{"compound": "p(2×1)-O/Mo(110) (0.5 ML, threefold hollow)", "system": "surface Mo atom (bonded to 2 O and 10 Mo, and to N of the adsorbate; 1.0 Å below the adsorbate-free surface's top heavy atom) beside intact adsorbed ZrCp(NMe2)3, adsorbed at a surface density of 0.89 × 10¹⁴ per cm²", "method": "RPBE ΔSCF on r2SCAN+rVV10 geometries", "remark": "its lab check passed, but had no case like this; at best metastable, as a reacted form is lower", "Mo 3d5/2 binding energy (referenced to the Fermi level, calibrated to one measured line) [eV]": 228.27, "molybdenum 3d5/2 core-electron binding energy shift (ΔCEBE) from the same level in the substrate [eV]": 0.38}